Task: estimate the r²SCAN with spin-orbit coupling in second variation result for Co5 Ga2 Mn1 in P4/mmm, No. 123.
Answer: orbital moment of the most magnetic atom in r2SCAN 0.011 μB

Task: estimate the r²SCAN+U result for F6 V1 Zr1 in Fm-3m, No. 225.
Answer: calculated least direct gap 2.48 eV